DFT results

Dy2Si2O7 (space group P-1) by DFT-r2SCAN → shear elastic modulus 55.8 GPa, E 148 GPa, Poisson ratio 0.33, calculated density 6.26 g/cm3, bulk modulus under hydrostatic loading 139 GPa, universal anisotropy factor A$_{U}$ 1.3 [lab value: density = 6.09 g/cm³ (type B (triclinic), powder, X-ray density)]
Na$_{2}$AlF$_{5}$ (space group Cmcm, no. 63) by DFT-r2SCAN → absolute value of the nuclear quadrupole coupling constant of aluminum 7.33 MHz, maximum aluminum nuclear quadrupole resonance (NQR) frequency 2.19 MHz